Computed values

We ran DFT-HSE06 on Ca2GeO4 (space group Pnma) (metal: Mg, role: anode) and found that its mean discharge potential against magnesium with a lower cut-off of 0.05 V is 0.76 V, its gravimetric Mg capacity (0.05 V lower cut-off) is 989 mAh/g and its relative volume change upon reaction with magnesium down to 0.05 V is 51 %.